SiOCH, modeled as methylated amorphous SiO2 with 2.8 Si-CH3 and 1.4 OH per nm², (cyclopentadienyl)trimethoxohafnium adsorbed, 1.45 nm² supercell, gas pressure 10 Pa by transition-state theory on ωB97M-V//r2SCAN+rVV10 (remark: not checked against measurements; one patch of a glass that a learned potential made; the slab may have a lower form) => log10 of the equilibrium fractional coverage by the intact molecule, ignoring reactions (250 °C) -7.0
a-Al2O3 with a surface OH coverage of 7.2 per nm², MoCl5 adsorbed on a full inhibitor layer of acetylacetone (enol) (bound by Hacac + OH* → C5H7O2* + H2O; 3.6 per nm²), less one molecule per cell,, 1.11 nm² supercell, gas pressure 10 Pa by transition-state theory on rev-vdW-DF2//r2SCAN+rVV10 (remark: not checked against measurements; a better pose may have been missed; one patch of a glass that a learned potential made; the adsorbed precursor has a lower state, perhaps behind a barrier; the slab has a lower form; with estimated vibrations) => log10 of the equilibrium fractional coverage by the intact molecule, ignoring reactions (400 °C) -8.9
a-HfO2 with a surface OH coverage of 6.7 per nm², MoOF4 adsorbed, 1.19 nm² supercell, gas pressure 10 Pa by transition-state theory on r2SCAN+rVV10 (remark: not checked against measurements; includes a rearrangement of the surface; one patch of a glass that a learned potential made; the adsorbed molecule has a nearly broken bond) => log10 of the equilibrium fractional coverage by the intact molecule, ignoring reactions (250 °C) 0.0
clean (110) surface of molybdenum, MoO2Cl2 adsorbed on a full inhibitor layer of aniline (bound by aniline → C6H6N* + ½ H2; 2.6 per nm²), less one molecule per cell,, 1.54 nm² supercell, gas pressure 10 Pa by transition-state theory on rev-vdW-DF2//r2SCAN+rVV10 (remark: not checked against measurements; with estimated vibrations) => log10 of the equilibrium fractional coverage by the intact molecule, ignoring reactions (400 °C) 0.0
clean TiN(100) surface, WF6 adsorbed on a full inhibitor layer of acetic acid (bound by AcOH → C2H3O2* + ½ H2; 5.6 per nm²), 1.78 nm² supercell, gas pressure 10 Pa by transition-state theory on rev-vdW-DF2//r2SCAN+rVV10 (remark: not checked against measurements; its electronic state is in doubt; the adsorbed precursor is ionized, so this holds only at about one per cell; with estimated vibrations) => log10 of the equilibrium fractional coverage by the intact molecule, ignoring reactions (400 °C) -6.4
Si(100) (2×1) reconstructed surface with every dimer atom capped by one Cl, BCl3 adsorbed, 1.18 nm² supercell, gas pressure 10 Pa by transition-state theory on r2SCAN+rVV10 (remark: not checked against measurements) => log10 of the equilibrium fractional coverage by the intact molecule, ignoring reactions (250 °C) -9.6
bare Ru(0001), RuO4 adsorbed on a full inhibitor layer of butanal (bound by butanal → C4H7O* + ½ H2; 3.8 per nm²), 1.57 nm² cell, gas at 10 Pa by transition-state theory on optB88-vdW//r2SCAN+rVV10 (remark: not checked against measurements; it binds more strongly between the inhibitors; the adsorbed precursor is ionized, so this holds only at about one per cell; with estimated vibrations) => log10 of the equilibrium fractional coverage by the intact molecule, ignoring reactions (250 °C) -1.7
amorphous Si2N2O with 1.7 NH2, 3.4 OH and 3.4 NH per nm², tetrakis(dimethylamido)hafnium adsorbed, 1.18 nm² cell, gas at 10 Pa by transition-state theory on r2SCAN+rVV10 (remark: not checked against measurements; crowded by its periodic images; one patch of a glass that a learned potential made; the adsorbed molecule has a nearly broken bond; the slab has a lower form) => log10 of the equilibrium fractional coverage by the intact molecule, ignoring reactions (250 °C) -6.8